DFT results

We ran r²SCAN on Ru$_2$HfSb in P4/mmm and found that its N(E$_F$) with SOC is 0.35 per eV per atom.

When Ti2MnFeIr2Al2 in P-4m2 is calculated with r²SCAN, the N(E$_F$) with SOC is 0.50 per eV per atom and the cohesive energy including spin-orbit coupling is 5.38 eV/atom.

We ran r²SCAN on Y$_5$Sc$_4$Ir$_4$ in I4/m and found that its N(E$_F$) with SOC is 0.96 per eV per atom and its cohesive energy including spin-orbit coupling is 5.48 eV/atom.

We ran r²SCAN on CaIrGe$_3$ in I4mm and found that its N(E$_F$) with SOC is 0.33 per eV per atom.

We ran r²SCAN on Ca$_3$Rh$_9$Sn$_3$Si$_2$ in P$\bar{6}$2m and found that its N(E$_F$) with SOC is 0.36 per eV per atom.

We ran r²SCAN on AcTi$_4$S$_8$ in R$\bar{3}$m and found that its N(E$_F$) with SOC is 0.53 per eV per atom.

We ran r²SCAN on Co$_4$InSn$_6$ in I$\bar{4}$2m and found that its N(E$_F$) with SOC is 0.45 per eV per atom.

When K$_5$Np$_3$O$_{12}$ in P$\bar{6}$2m is calculated with r²SCAN, the N(E$_F$) with SOC is 0.69 per eV per atom.

We ran r2SCAN+rVV10 on Ti$_2$Te$_3$ in P$\bar{1}$ and found that its N(E$_F$) with SOC is 0.34 per eV per atom.

We ran r²SCAN on Pt$_5$AuSi in P4/mmm and found that its N(E$_F$) with SOC is 0.57 per eV per atom.

We ran r²SCAN on Ba6PdPt2Ag in R3 and found that its N(E$_F$) with SOC is 0.63 per eV per atom.

When AgRhSnS$_3$ in Cmcm is calculated with r²SCAN, the N(E$_F$) with SOC is 0.16 per eV per atom.